Simulation summary

With PBE, we obtain for the (010) surface of TaMo5 (Cmmm) (6.7 Å film) a workfunction of 4.6 eV.

With PBE, we obtain for the (11-20) surface plane of PtCuSn2 (P-3m1) (6.2-Å-thick slab) a workfunction of 4.1 eV.

With LDA, we obtain for the (100) surface plane of InBi (P4/nmm) (12.2-Å-thick slab) a workfunction of 4.2 eV.

Calculations on a free-standing 2D crystal of CuSn3O4 (Pmm2) (number of layers: 3) with PBE+D3(BJ) (remark: doubtful) yield a workfunction of 4.6 eV.